First-principles data

compound, symmetry, experiment, functional, remark, energy of formation [eV/atom]
C3N3Nb5Ti, Cm, -, DFT-PBEsol, doubtful: it includes the strain energy of another functional's geometry, -1.2
AgNbO3, R-3c, -, DFT (r2SCAN), -, -1.6
Li2NbO6Ta, R3, -, DFT-PBE, doubtful: it includes the strain energy of another functional's geometry, -2.6
BNa2O3Rb, Pmmn, -, MACE-MPA-0 (machine-learned potential), -, -2.1
HfO8Si2Th, I-4m2, -, DFT (r2SCAN), -, -3.5
Sn3S4Se2, C2/m, -, r2SCAN+D3(BJ), doubtful: it includes the strain energy of another functional's geometry, -0.5
TaN, P-62m, TaN (hexagonal): formation enthalpy -251 kJ/mol (298 K), DFT-PBEsol, -, -1.4
AlGaNP, Pmn2_1, -, DFT (r2SCAN), -, -0.6